Simulation summary

[PET-MAD-S 1.6 (machine-learned potential)] cubic Ga2LiPd in Fm-3m, P = 5 GPa: bulk modulus B = 102 GPa
[PBE] rhombohedral CoNiSb2Si2 in R3m, using the CoNiSi2As2 cell parameters: average distance from each atom to its closest neighbor = 2.359 angstrom, avg. NN distance at the Sb site (10 neighbors) = 2.669 angstrom
[PBE+U] Ca3Fe2TiO8 in P21: maximum spin magnetic moment on a single atom = 4.270 μB
[WC] hexagonal Ba3KO9Ru2 in P63/mmc: magnetic moment = 0.33 μB per atom